r2SCAN+U gives Ca2LaMn2O7 in I4/mmm a calcium 3d density of states at the Fermi energy per eV per calcium atom of 0.005, a lanthanum 5d density of states at the Fermi energy per eV per lanthanum atom of 0.003, a lanthanum 4f density of states at the Fermi energy per eV per lanthanum atom of 0.001, a manganese 3d density of states at the Fermi energy per eV per manganese atom of 0.22 and an oxygen 2p density of states at the Fermi energy per eV per oxygen atom of 0.040.

DFT (r2SCAN) gives SrCu2Zn4 in I4/mmm a mean Bader effective charge QB of Sr of 1.25 e, a mean Bader effective charge QB of Cu of -0.21 e and a mean Bader effective charge QB of Zn of -0.21 e.